{"compound": "Al2K2Sb2O7", "space_group": "#164", "method": "r2SCAN0", "remark": "without LO-TO splitting", "ω_max(Γ) [cm-1]": 1025}
{"compound": "Sc5As2Se4", "space_group": "#12", "method": "DFT (r2SCAN)", "λ⟨ω²⟩ (r2SCAN) [meV²]": 102, "ω_log (r2SCAN) [meV]": 21.4}